Simulation summary

compound & space group & system & functional & remark & result \\
\hline
pristine Ru(0001) & - & hexanethiol adsorbed, 1.01 nm² slab cell, gas phase at 10 Pa & transition-state theory on rev-vdW-DF2//r2SCAN+rVV10 & this method missed its lab check on desorption & log10 θ_mol,eq (fractional, non-reactive) at 250 °C 0.0 \\
first transition state in the aqueous cleavage of the Ge-Ge bond of Ge(GeH3)(OH)2-GeH3 (a cluster model of germanium) by OH⁻ & - & 3 further explicit waters, etchant at 1 mol/L, associative path; at this point: Ge-O forms and H transfer & B3LYP-D4/C-PCM & - & distance between the central Ge and the leaving Ge 2.437 angstrom; magnitude of the imaginary vibrational frequency 677 cm^-1; Ge-O distance (forming bond) 2.708 angstrom; entering group–reaction centre–leaving group angle 78 ° \\
isolated neutral C–Mg diatomic system & - & lowest state found, E(AB) − E(A) − E(B) & scalar-relativistic CCSD(T) & not checked against measurements & V(r = 0.3 Å) 808.7 eV; V(r = 0.35 Å) 571.1 eV; V(r = 0.4 Å) 409.2 eV; V(r = 0.45 Å) 297.8 eV; V(r = 0.5 Å) 219.9 eV; V(r = 0.6 Å) 125.9 eV \\
bare monoclinic WO3(001) & - & ordered monolayer of the carboxylic acid C9H18O2 (R-COOH → RCOO* + H*, R = octyl, H* on a surface anion), 3.69 molecules per nm², 2 per cell & optB88-vdW on rev-vdW-DF2 geometries & this kind of calculation missed its lab check; such changes were mostly too negative; protons moved, so the layer isn't quite the equation's product & WF shift vs. uncoated substrate (flat-band vacuum-level step) -1.90 eV \\
monoclinic HfO2 & - & Vac_O-Sn_Hf, charge +1, spin 1/2, on the O site with 3 Hf at a mean 2.08 Å, about C1 symmetry, nucleus: O with 4 Hf at 2.10 to 2.34 Å, 4.15 Å from the atom with the most spin & r2SCAN on HSE06 geometries & this charge is never the stable one; in a test radical the isotropic part was over 25% off the all-electron value & Fermi contact hyperfine coupling a_iso of ¹⁷O -9.30 MHz; anisotropic ¹⁷O hyperfine coupling constant b (A∥ = a + 2b) -2.60 MHz \\
H interstitial in 2:1:3 (In:Ga:Zn) amorphous In-Ga-Zn oxide & - & - & HSE06 + transition-state theory with r2SCAN prefactors & a learned potential made the glass; the activation energy is too high, to judge by measurements & sample-to-sample standard deviation of the diffusion activation energy, charge +1, 100–400 °C 0.13 eV \\
low-density amorphous InGaZnO4 (5.24 g/cm³) & - & In atom (bonded to 5 O and 1 H; to 5 O without the defect; 2.12 Å from the defect) at interstitial H (charge -1; as H on metal; nearest metals In at 1.9 Å, In at 2.1 Å, Ga at 3.1 Å, Zn at 3.3 Å and Zn at 3.5 Å) & DFT-r2SCAN & such values missed their lab check, which had only other elements; a learned potential made the glass; usually not the lowest form at this charge & C_Q(¹¹⁵In) -119 MHz; EFG asymmetry parameter η 0.88 \\
gas-phase reaction TaCl4(NEtMe) → TaHCl4 + MeN=CHMe & - & - & ωB97M(2)//PBE0-D3(BJ) & not checked against measurements; the saddle lies below the separated products & enthalpy of activation, ΔH‡, at T = 298 K for one step 157.1 kJ mol⁻¹ \\
PH adsorbed on IrAl(110) exposing both Al and Ir atoms & - & - & rev-vdW-DF2 & - & net atoms-in-molecules (AIM) charge of the adsorbate -0.29 e; work function change upon adsorption at one adsorbate per 1.02 nm² -0.02 eV; highest harmonic vibrational frequency of the adsorbate 1854 cm^-1 \\
Ta3Ga2 & P4/mbm & r²SCAN geometry & PBEsol + Boltzmann transport with a constant mean free path & the same calculation in r2SCAN missed its lab check; so anisotropic that a polycrystal's value can lie far from the mean & weak-field ordinary Hall coefficient at 295 K with the magnetic field along the a axis 4.95 ×10⁻¹⁰ m³/C; ordinary part of the weak-field Hall coefficient at 295 K for H//c (RH < 0 if electron-like) -2.33 ×10⁻¹⁰ m³/C; ordinary Hall coefficient R0 in the weak-field limit at 295 K, averaged over directions (negative for electron-like carriers) 2.52 ×10⁻¹⁰ m³/C \\
4H-SiC & - & Al_Si, Si(h) site, total magnetization 1 μ_B (q = 0) and 0 μ_B (q = -1) & DFT-HSE06 & such values missed their lab check & Franck–Condon shift dFC in charge state 0, from the geometry of charge state -1 0.09 eV; dimensionless Huang–Rhys coupling constant S for the defect relaxing in charge state 0 from its charge -1 geometry 0.78; effective harmonic phonon energy of the q = 0 potential energy curve in the 0/-1 configuration coordinate diagram 49 meV; Franck–Condon shift dFC in charge state -1, from the geometry of charge state 0 0.22 eV; dimensionless Huang–Rhys coupling constant S for the defect relaxing in charge state -1 from its charge 0 geometry 2.7; effective harmonic phonon energy of the q = -1 potential energy curve in the 0/-1 configuration coordinate diagram 70 meV \\
amorphous In-Ga-Zn-O (In:Ga:Zn = 3:1:1) & - & O atom (bonded to 2 In, 1 Ga and 1 Zn; 2.96 Å from the defect) at an O vacancy holding one H (charge -1; as H on metal; the missing O was bonded to 2 In and 1 Zn; nearest metals Ga at 1.1 Å, Zn at 1.8 Å, Zn at 2.0 Å, In at 3.3 Å and Zn at 3.4 Å) & HSE06 on r2SCAN geometries & such values missed their lab check; a learned potential made the glass; it may ionize in a larger cell; metals trap two of the electrons, and in HSE06 such forms are almost never as stable as charge +1 & ¹⁷O quadrupolar coupling constant C_Q -3.16 MHz \\
gas-phase ion-pair formation e⁻ + SiH3(Me-amd) → SiH3⁺ + Me-amd⁻ + e⁻ & - & Me-amd: N,N'-dimethylacetamidinato & PBE0-D3(BJ)//ωB97X-D3(BJ) & not checked against measurements & thermochemical threshold Eth(0 K) 10.37 eV \\
transition state in the aqueous cleavage of the Si-Cl bond of Si(OSiH3)(OH)2-Cl (a cluster model of SiO2 with leftover Cl) by water & - & 3 further explicit waters, in pure water, direct path with no adduct; at this point: Si-O forms, Si-Cl breaks and H transfer & ωB97M-V/SMD//B3LYP-D4 & - & Wiberg index of the scissile Si–Cl bond to the leaving group 0.71; net atomic charge of the silicon centre from intrinsic atomic orbitals 1.77 e; IAO charge on the leaving Cl -0.45 e; Si-O Wiberg bond order (forming bond) 0.17 \\
conversion of aqueous [Ce(C2H3O2)(H2O)7]²⁺ to [Ce(C2H3O2)(OH)(H2O)5]⁺ and H⁺ accompanied by loss of one H2O & - & ligand, in any protonation state: acetate & ωB97M-V/SMD//B3LYP-D4 with no outer waters and a literature proton hydration energy & this method missed its lab check; the method's mean absolute error on like measurements is 4.1 log units & −log Ka at 25 °C 7.9; ΔrG⦵(25 °C) 45.0 kJ mol⁻¹ \\
gaseous AlCl2(hfac) & - & hfac: hexafluoroacetylacetonato & PBE0-D3(BJ) & - & central-atom-to-ligand Al-Cl distance 2.084 angstrom; central-atom-to-ligand Al-O distance 1.824 angstrom; central Al atomic charge from intrinsic atomic orbitals 1.17 e; Bader charge of the central Al atom 2.49 e \\
monoclinic (P21/c) ZrO2 with Sn on 37.5% of the cation sites & - & stress-free, one quasi-random Zr20Sn12O64 cell & r2SCAN+rVV10 & the monoclinic phase is strongly distorted & average Bader charge of Sn 2.60 e; average Bader charge of Zr 2.69 e; average Bader charge of O -1.33 e \\
elementary step CCHCHCCHCC* + * → CHCCHCC* + CHC* on Mo(110) & - & - & r2SCAN+rVV10//rev-vdW-DF2 & not checked against measurements & reaction energy with each species adsorbed separately -0.67 eV \\
gaseous CF3O & - & name: trifluoromethoxy radical & B2GP-PLYP-D3(BJ)//ωB97X-D3(BJ) & not checked against measurements & first vertical ionization energy 13.89 eV; vertical electron affinity 3.54 eV; VDE (anion) 5.55 eV \\
isolated neutral S–Sc diatomic system & - & lowest state found, E(AB) − E(A) − E(B) & scalar-relativistic MP2 & not checked against measurements & V(r = 0.15 Å) 11586.5 eV; V(r = 0.2 Å) 6646.3 eV; V(r = 0.25 Å) 4243.2 eV; V(r = 0.3 Å) 2888.7 eV; V(r = 0.35 Å) 1976.6 eV; V(r = 0.4 Å) 1395.0 eV \\
gaseous (tert-butylimido)tris(diethylamido)niobium (Nb(NtBu)(NEt2)3) & - & C atom (bonded to 3 H and C; the higher in binding energy of 2 such; one of 6 alike), free gas-phase molecule & r2SCAN+rVV10 & - & length of the C–H bond 1.09 angstrom; d_C-C 1.53 angstrom \\
NiAs-type CuSn & P63/mmc & - & DFT-r2SCAN & not checked against measurements & open-sheet share of the Fermi surface area 62 %; Sh,closed/SFS (area ratio, closed hole pockets to total Fermi surface) 20 %; contribution of closed electron sheets to the total Fermi surface area 18 % \\
gas-phase reaction Hf(SiMe3)4 → Hf(SiMe3)3 + SiMe3 & - & - & a collision-limit estimate on ωB97M(2)//PBE0-D3(BJ) & not checked against measurements & upper bound on log10(k∞/s⁻¹) at 200 °C -9.3; upper bound on log10(k∞/s⁻¹) at 300 °C -4.1; upper bound on log10(k∞/s⁻¹) at 400 °C -0.5 \\
clean Si(100)-p(2×2) with buckled dimers & - & C atom (in C2H6N; bonded to 3 H and N; one of 2 alike) of reacted SiH(NMe2)3 (split into C4H13N2Si (on Si) and C2H6N (on Si)), surface coverage 0.85 nm⁻² & HSE06 ΔSCF on r2SCAN+rVV10 geometries & its lab check passed, but had no case like this; other products may be lower & carbon 1s ionisation energy referred to the adsorbate-free surface's vacuum level after calibration against a single measured line 290.68 eV \\
alpha-Al2O3 & - & Sb_Al, q = 0 & DFT-r2SCAN & such values missed their lab check & O 1s binding-energy shift from the defect-free crystal in the initial-state approximation (average of 3 atoms 2.1 Å from the defect center) -0.25 eV; O 1s binding-energy shift from the defect-free crystal in the initial-state approximation (average of 3 atoms 2.2 Å from the defect center) 0.17 eV; O 1s binding-energy shift from the defect-free crystal in the initial-state approximation (average of 3 atoms 3.1 Å from the defect center) 0.15 eV; O 1s binding-energy shift from the defect-free crystal in the initial-state approximation (average of 2 atoms 3.2 Å from the defect center) 0.10 eV; O 1s binding-energy shift from the defect-free crystal in the initial-state approximation (average of 3 atoms 4.2 Å from the defect center) -0.25 eV \\
gas-phase reaction GaCl2(NEtMe) → GaCl2(NHMe) + C2H4 & - & - & transition-state theory on ωB97M-V//PBE0-D3(BJ) & not checked against measurements & log10 of the high-pressure-limit rate constant in s⁻¹ at 200 °C -21.6; log10 of the high-pressure-limit rate constant in s⁻¹ at 300 °C -15.5; log10 of the high-pressure-limit rate constant in s⁻¹ at 400 °C -11.2 \\
ZrSiO4 & I41/amd & H_i, lowest-energy configuration for each charge state & DFT-HSE06 & not checked against measurements & relaxation volume at charge -1, Fermi level at the top of the valence band 2.9 Å³; relaxation volume at charge -1, Fermi level at the bottom of the conduction band -1.6 Å³; gradient of formation energy against tensile biaxial strain, (001) plane, charge -1, p-type limit (EF at VBM) 20 meV/%; dE_f/dε for uniaxial stress ∥ [100] (ε > 0 in tension, q = -1, EF = E_VBM, min. over orientations) -12 meV/%; max ∂E_form/∂ε for [100] uniaxial stress, tension positive, maximum taken over orientations, charge state q = -1, εF = VBM 31 meV/% \\
O vacancy with added H near the interface of amorphous Al2O3 on β-Ga2O3(-201) & - & in the amorphous Al2O3, 1.1 Å away from interface 1 & DFT-HSE06 & one site in one model; the passivant doesn't stay bonded at the defect; a nearby site is lower; a lower state of another sort isn't counted; this method missed its lab check & (+3/+1) charge-state transition level above the valence-band edge of β-Ga2O3 2.68 eV \\
SiO2(0001) (α-quartz, 9.7 geminal SiOH/nm²) & - & etch step (*O)SiF3 + HBr(g) → *OH + SiBrF3(g) (HBr breaking the last Si-O back bond; once the site has reacted with 1 HF), cell area 1.44 nm² & HSE06-D3(BJ)//r2SCAN+rVV10 & r2SCAN+rVV10 missed its lab check on barriers & E_act (adsorbed reactants → TS) 1.58 eV; transition-state energy relative to the separated reactants 1.31 eV; transition-state energy relative to the adsorbed products 1.42 eV; overall barrier height (greatest energy of any state above any preceding one, desorption steps included) 1.58 eV \\
O adatom on Al-terminated Al3Ta(110) & - & - & rev-vdW-DF2 & this method missed its lab check & formation energy referenced to gas-phase H2O and H2 -1.56 eV \\
amorphous In-Ga-Zn-O (In:Ga:Zn = 1:1:2) & - & In atom (bonded to 5 O at 2.04 to 2.23 Å), no defects, quench #6 & LAK on r2SCAN geometries & such values missed their lab check, which had only other elements; a learned potential made the glass & C_Q(¹¹⁵In) -227 MHz \\
gas-phase reaction InMe2(OPh) → InMe2 + OPh & - & - & a collision-limit estimate on r2SCAN-D4//PBE0-D3(BJ) & not checked against measurements & upper bound on log10(k∞/s⁻¹) at 200 °C -10.2; upper bound on log10(k∞/s⁻¹) at 300 °C -5.0; upper bound on log10(k∞/s⁻¹) at 400 °C -1.4 \\